{"compound": "AgCr₆Se₈", "space_group": "No. 148", "system": "lattice parameters set to Mo₆AgSe₈ values", "method": "DFT-r2SCAN", "avg. NN distance r_NN [Å]": 2.449, "average of the 9 shortest interatomic distances from the Cr site [Å]": 2.507}
{"compound": "TiZr₄ScGe₄", "space_group": "No. 83", "system": "lattice parameters set to ScZr₄TiSi₄ values", "method": "DFT-r2SCAN", "avg. NN distance r_NN [Å]": 2.665, "average of the 9 shortest interatomic distances from the Ge site [Å]": 2.755}
{"compound": "GaZnCo₂Pt₂Hf₂", "space_group": "No. 115", "system": "[110] axis strained by +2.25%, remaining dimensions unchanged", "method": "DFT-PBEsol", "avg. NN distance r_NN [Å]": 2.693, "d_min(Hf–first shell) [Å]": 2.690, "maximum first-shell bond length around hafnium [Å]": 2.702}
{"compound": "Ru₈W", "space_group": "No. 139", "system": "+4.5% [001]/[110] shear strain", "method": "DFT-r2SCAN", "avg. NN distance r_NN [Å]": 2.630, "d_min(Ru–first shell) [Å]": 2.628, "maximum first-shell bond length around ruthenium [Å]": 2.789}
{"compound": "Au3In", "space_group": "Pmmn", "system": "+0.75% shear strain between [010] and [100]", "method": "DFT-r2SCAN", "avg. NN distance r_NN [Å]": 2.908, "d_min(In–first shell) [Å]": 2.904, "maximum first-shell bond length around indium [Å]": 3.036}
{"compound": "SnAuZr", "space_group": "No. 62", "system": "lattice parameters set to ZrCuSn values", "method": "DFT-PBEsol", "avg. NN distance r_NN [Å]": 2.660, "average of the 10 shortest interatomic distances from the Au site [Å]": 2.877}
{"compound": "TiAgSi2", "space_group": "P4/nmm", "system": "on the lattice of HfAgSi2", "method": "DFT-r2SCAN", "avg. NN distance r_NN [Å]": 2.704, "average of the 8 shortest interatomic distances from the Ti site [Å]": 2.749}
{"compound": "Sr2Ca2SbBiSe", "space_group": "I4mm", "system": "on the lattice of Ba2Ca2SbBiSe", "method": "DFT-HSE06", "avg. NN distance r_NN [Å]": 3.074, "mean first-shell distance at the Sr site [Å]": 3.829}
{"compound": "Ga8TeSe4S3", "space_group": "P3m1", "system": "-2.4% biaxial strain in the (0001) plane, other dimensions held", "method": "HSE06+D3", "avg. NN distance r_NN [Å]": 2.403, "d_min(Te–first shell) [Å]": 2.557, "maximum first-shell bond length around tellurium [Å]": 2.557}
{"compound": "Mg₅FeY₃", "space_group": "No. 189", "system": "lattice parameters set to Y₃FeIn₅ values", "method": "DFT-PBEsol", "avg. NN distance r_NN [Å]": 2.837, "mean first-shell distance at the Mg site [Å]": 3.122}
{"compound": "MgPbSe₂", "space_group": "No. 59", "system": "+4.5% [010]/[100] shear strain", "method": "r2SCAN+rVV10", "avg. NN distance r_NN [Å]": 2.679, "d_min(Mg–first shell) [Å]": 2.566, "maximum first-shell bond length around magnesium [Å]": 2.592}
{"compound": "IrNbSi", "space_group": "No. 62", "system": "lattice parameters set to ZrIrSi values", "method": "DFT-r2SCAN", "avg. NN distance r_NN [Å]": 2.559, "average of the 16 shortest interatomic distances from the Nb site [Å]": 3.080}
{"compound": "AlAgSe₂", "space_group": "No. 140", "system": "lattice parameters set to NaAlSe₂ values", "method": "DFT-PBEsol", "avg. NN distance r_NN [Å]": 2.615, "average of the 10 shortest interatomic distances from the Ag site [Å]": 3.192}
{"compound": "PbTl₂BeTe₄", "space_group": "No. 42", "system": "lattice parameters set to BeTl₂GeTe₄ values", "method": "DFT-r2SCAN", "avg. NN distance r_NN [Å]": 2.771, "average of the 4 shortest interatomic distances from the Pb site [Å]": 2.877}
{"compound": "NiV₅", "space_group": "No. 194", "system": "+1.8% [11̄00]/[0001] shear strain", "method": "DFT-r2SCAN", "avg. NN distance r_NN [Å]": 2.483, "d_min(V–first shell) [Å]": 2.319, "maximum first-shell bond length around vanadium [Å]": 3.100}
{"compound": "InNi₂Cu", "space_group": "No. 119", "system": "lattice parameters set to PtNi₂In values", "method": "DFT-r2SCAN", "avg. NN distance r_NN [Å]": 2.699, "average of the 12 shortest interatomic distances from the Cu site [Å]": 2.705}
{"compound": "ZnNaAgSiTe₄", "space_group": "No. 82", "system": "lattice parameters set to AgCuZnSiTe₄ values", "method": "DFT-PBEsol", "avg. NN distance r_NN [Å]": 2.551, "average of the 4 shortest interatomic distances from the Na site [Å]": 2.750}
{"compound": "Ir₄MoTi₃", "space_group": "No. 166", "system": "lattice parameters set to Ti₃MoCo₄ values", "method": "DFT-r2SCAN", "avg. NN distance r_NN [Å]": 2.470, "mean first-shell distance at the Ir site [Å]": 2.685}
{"compound": "CuVTe₂", "space_group": "No. 11", "system": "udud magnetic order", "method": "DFT-PBEsol", "avg. NN distance r_NN [Å]": 2.592}
{"compound": "LaAsO₄", "space_group": "No. 141", "system": "lattice parameters set to LaVO₄ values", "method": "DFT-HSE06", "avg. NN distance r_NN [Å]": 1.827, "average of the 4 shortest interatomic distances from the As site [Å]": 1.696}
{"compound": "LiO₃", "space_group": "No. 44", "system": "+3.6% [010]/[100] shear strain", "method": "DFT-r2SCAN", "avg. NN distance r_NN [Å]": 1.529, "d_min(Li–first shell) [Å]": 2.063, "maximum first-shell bond length around lithium [Å]": 2.221}
{"compound": "Ti₂S₃", "space_group": "No. 167", "system": "lattice parameters set to V₂S₃ values", "method": "DFT-r2SCAN", "avg. NN distance r_NN [Å]": 2.340, "average of the 6 shortest interatomic distances from the Ti site [Å]": 2.357}
{"compound": "Nb3W5", "space_group": "Im-3m", "system": "-3.6% biaxial strain in the (001) plane, other dimensions held", "method": "DFT-r2SCAN", "avg. NN distance r_NN [Å]": 2.714, "d_min(W–first shell) [Å]": 2.714, "maximum first-shell bond length around tungsten [Å]": 2.714}
{"compound": "CaCuTe2", "space_group": "P4/mmm", "system": "on the lattice of CaAgTe2", "method": "DFT-r2SCAN", "avg. NN distance r_NN [Å]": 3.068, "average of the 6 shortest interatomic distances from the Cu site [Å]": 3.074}